Within DFT-r2SCAN, Bi2 Pd9 Zn1 (P4/mmm, tetragonal) is found to have an enthalpy of formation of -0.29 eV atom⁻¹.